Crystal, Space group, Case, Functional, Remark, Result
CrNi3, R-3m, -2.4% biaxial strain in the (0001) plane, LDA (VWN), -, electronic density of states near the Fermi level (within about 0.2 eV) 1.701 states/eV per atom; average Fermi velocity 2.236 10⁵ m/s; maximum atom-resolved spin moment 0.000 μ_B
GaInAsN, P3m1, -, LDA, -, formation enthalpy 0.09 eV per atom
Zr2TiN3, P2/m, -, r2SCAN+rVV10, doubtful: it includes the strain energy of another functional's geometry, ΔE relative to the P21/m configuration 8.816 meV/atom
ZrCuHg2, F-43m, under biaxial strain of +3% in the (001) plane, PET-MAD-S 1.6 (machine-learned potential), -, "E_strain 5.933 meV/atom; average in-plane normal stress (+ tensile, − compressive) 1.819 GPa"